Computed values

Within rev-vdW-DF2, the reaction Ru(C2H5)Cp(CO)2* → Ru(C2H5)Cp(CO)* + CO* on Ru(10-15) precovered with 8.9 CO per nm² (1.69 nm² cell) (remark: this method missed its lab check on clean surfaces' barriers; it binds differently on the clean surface) is found to have a transition-state energy relative to that on the clean surface, both referenced to the gas phase of 1.65 eV.